Calculated properties

BiAsS3 in P21/c, monoclinic / r²SCAN+rVV10 / shear modulus μ: 17 GPa / tensile modulus: 41 GPa
Ni6Pd5Ge6 in I4/mmm, tetragonal / DFT-r2SCAN / shear modulus μ: 45 GPa / tensile modulus: 124 GPa
Ag2SnSe2S in Cmc21, orthorhombic / r²SCAN+rVV10 / shear modulus μ: 11 GPa / tensile modulus: 31 GPa
As6S5 in P1, triclinic / r²SCAN+rVV10 / shear modulus μ: 5 GPa / tensile modulus: 13 GPa